Task: estimate the DFT (PBEsol) result for the (101) face of PtAuSn$_{4}$ in P4/mmm, tetragonal (t$_{film}$ = 3.8 Å).
Answer: electron work function 4.3 eV

Q: What does r2SCAN meta-GGA give for PtIn$_{4}$ in P4/nbm, tetragonal (remark: doubtful)?
A: The mean density of states in a window of roughly ±0.2 eV centred on E$_{F}$ is 0.364 states/eV per atom.

Task: estimate the DFT (PBEsol) result for ordered CuCNSe$_{0.25}$S$_{0.75}$ in R3m, rhombohedral.
Answer: effective mass of electrons 2.20 m₀

Q: What does r2SCAN meta-GGA give for Fe substituting for Ga in Hf4AuGaN2 in P-6m2 (1 in 4)?
A: The unit-cell parameter a is 3.227 angstrom, the c-axis length is 13.86 angstrom, the ⟨d$_{NN}$⟩ (dopant site, 12-fold coordination) is 3.044 angstrom and the relative change in volume per atom is -0.039 %.

Task: estimate the r2SCAN meta-GGA result for a neutral Ir vacancy ($\mathrm{V_{Ir}}$) (8-fold site) in RuIr$_{2}$NiAl$_{4}$ in P4mm, tetragonal (supercell size: 32 atoms).
Answer: mean density of states in a window of roughly ±0.4 eV centred on E$_{F}$ 0.279 states/eV per atom

Task: estimate the HISS result for a neutral Fe antisite on the Co site ($\mathrm{Fe_{Co}}$) in LaFeCoB$_{2}$ in I-4m2, tetragonal (supercell size: 25 atoms).
Answer: mean density of states in a window of roughly ±0.4 eV centred on E$_{F}$ 0.324 states/eV per atom

Task: estimate the r2SCAN meta-GGA result for TaAlN$_{2}$ in P3m1, trigonal.
Answer: mean density of states in a window of roughly ±0.2 eV centred on E$_{F}$ 0.524 states/eV per atom, average band velocity magnitude at E$_{F}$ 2.473 10⁵ m/s, G$_{VRH}$ 76.60 GPa, aggregate Young's modulus Y (VRH) 205.0 GPa, C$_{11}$ 312.4 GPa and C$_{12}$ 81.47 GPa

Q: What does r2SCAN meta-GGA give for BaNiSi in Cmce?
A: The mean density of states in a window of roughly ±0.4 eV centred on E$_{F}$ is 0.644 states/eV per atom.

Q: What does v2-sregTM give for Ta$_{3}$B$_{4}$ in Immm, orthorhombic?
A: The mean density of states in a window of roughly ±0.4 eV centred on E$_{F}$ is 0.271 states/eV per atom.

Task: estimate the DFT (PBEsol) result for the (010) surface of In3GaNAs3 in Cm (8.1 Å film).
Answer: surface energy γ 0.5 J/m2

Q: What does HSE12s give for the (001) face of PbPo in Fm-3m, cubic (t$_{film}$ = 9.9 Å)?
A: The calculated bandgap is 0.8 eV.

Q: What does HISS give for In$_{4}$NP$_{3}$ in Amm2, orthorhombic?
A: The calculated energy gap between occupied and unoccupied states is 0.040 eV.

Q: What does vdW-DF3-opt2 give for Sc$_{5}$S$_{2}$ in C2/c, monoclinic (remark: doubtful: it includes the strain energy of another functional's geometry)?
A: The E$_{form}$ is -1.1 eV atom⁻¹.

Task: estimate the DFT (PBEsol) result for FeBi$_{2}$ in I4/mcm, tetragonal.
Answer: unit-cell parameter a 6.892 angstrom, c-axis length 5.606 angstrom, density ρ 11.82 g/cc, mean nearest-neighbour distance 2.889 angstrom and min. internuclear distance 2.803 angstrom

Q: What does vdW-DF2 give for Co incorporated on the Ir sublattice ($\mathrm{Co_{Ir}}$) in ZrTaIr$_{2}$ in P4/mmm, tetragonal (sublattice concentration 1/16) (remark: doubtful: it includes the strain energy of another functional's geometry)?
A: The ΔE$_{sub}$ is 1.1 eV.

Q: What does HSE06 hybrid DFT give for WCo$_{2}$ in Fd-3m, cubic?
A: The magnetization M is 1.5 Bohr magnetons per atom.

Task: estimate the HSE06+D3(BJ) result for Y incorporated on the Te sublattice ($\mathrm{Y_{Te}}$) (3-fold site) in beta-As$_{2}$Te$_{3}$ in R-3m, rhombohedral (sublattice concentration 1/21) (remark: doubtful: it includes the strain energy of another functional's geometry).
Answer: ΔE$_{sub}$ -2.0 eV

Task: estimate the r2SCAN+SOC result for a neutral Ca-on-Ga antisite in BaCaPt2Ga2 in P-3m1 (24-atom cell).
Answer: mean density of states in a window of roughly ±0.4 eV centred on E$_{F}$ 0.546 states/eV per atom

Task: estimate the r2SCAN meta-GGA result for Cd substituting for Ge in Cr3Ge in Pm-3n (1 in 8).
Answer: unit-cell parameter a 4.569 angstrom, ⟨d$_{NN}$⟩ (dopant site, 12-fold coordination) 2.621 angstrom and relative change in volume per atom 1.530 %

Q: What does PET-OMat-S (machine-learned potential) give for the (11-20) face of NbW$_{2}$AlN$_{4}$ in P3m1, trigonal (t$_{film}$ = 4.5 Å)?
A: The surface energy γ is 1.4 J/m2.

Task: estimate the r2SCAN+D3(BJ) result for the (110) face of SrTl in Pm-3m, cubic (t$_{film}$ = 17.0 Å).
Answer: calculated bandgap 0.0 eV

Task: estimate the HSEsol result for the (11-20) face of RbLaSe$_{2}$ in R-3m, rhombohedral (t$_{film}$ = 8.8 Å).
Answer: calculated bandgap 3.0 eV

Q: What does DFT (PBEsol) give for a thin (110)-oriented layer of ZrPd$_{2}$In (~9 Å thick, outermost In replaced by Cd)?
A: The electron work function is 4.1 eV.

Task: estimate the r2SCAN+rVV10 result for FeCo3Ga4 in P4/mmm (remark: doubtful).
Answer: mean density of states in a window of roughly ±0.4 eV centred on E$_{F}$ 0.475 states/eV per atom, spin polarization near E$_{F}$ -13.29 % and largest local magnetic moment (spin contribution) 2.619 μB

Q: What does DFT-LDA give for ordered In$_{0.2}$Al$_{0.8}$N in I-4, tetragonal?
A: The effective mass of electrons is 0.28 m₀.

Task: estimate the r2SCAN meta-GGA result for Hg incorporated on the Al sublattice ($\mathrm{Hg_{Al}}$) in TiAuAl in F-43m, cubic (sublattice concentration 1/8) (remark: doubtful: the moment doesn't fit the electron count, so bands are partly filled on this k-mesh).
Answer: M$_{tot}$ per cell 0.796 μB and largest local magnetic moment (spin contribution) 0.194 μB

Task: estimate the r2SCAN+rVV10 result for the (100) face of Sr$_{2}$Pd$_{2}$Ga in Immm, orthorhombic (t$_{film}$ = 8.6 Å).
Answer: electron work function 2.8 eV

Q: What does DFT-LDA give for As incorporated on the Ge sublattice ($\mathrm{As_{Ge}}$) in Mg$_{3}$PdAl$_{3}$Ge$_{2}$ in P-62m, hexagonal (25% As doping)?
A: The mean density of states in a window of roughly ±0.4 eV centred on E$_{F}$ is 0.228 states/eV per atom.

Q: What does DFT (PBEsol) give for Sn incorporated on the Zn sublattice ($\mathrm{Sn_{Zn}}$) in stannite-type Cu$_{2}$ZnGeTe$_{4}$ (sublattice concentration 1/4) (remark: doubtful)?
A: The ΔE$_{sub}$ is 1.1 eV.

Task: estimate the B1WC result for Zr incorporated on the Ca sublattice ($\mathrm{Zr_{Ca}}$) in CaWO$_{4}$ in C2/c, monoclinic (sublattice concentration 1/4) (remark: doubtful: the moment doesn't fit the electron count, so bands are partly filled on this k-mesh).
Answer: calculated max. energy gap near E$_{F}$ 3.128 eV, calculated energy gap between occupied and unoccupied states 0.000 eV, M$_{tot}$ per cell 1.5 μB and largest local magnetic moment (spin contribution) 0.735 μB

Task: estimate the r2SCAN meta-GGA result for ordered CdTe$_{0.5}$Se$_{0.5}$ in P-4m2, tetragonal.
Answer: average volume per atom 32 A^3/atom

Task: estimate the PET-MAD-S 1.6+D3(BJ) (machine-learned potential) result for ordered Sr$_{0.5}$Ca$_{0.5}$InAlTe$_{4}$ in P422, tetragonal.
Answer: average volume per atom 34 A^3/atom